First-principles data

(010) Nb$_6$AuBi surface in Cmcm by DFT (r2SCAN) (remark: on (010), next to Au) -> r2SCAN H$_2$O(g) dissociative chemisorption barrier 1.71 eV, DFT-r2SCAN reaction barrier for H$_2$O dissociation from the adsorbed molecular precursor 1.91 eV, r2SCAN saddle-point energy for H$_2$O dissociation 1.71 eV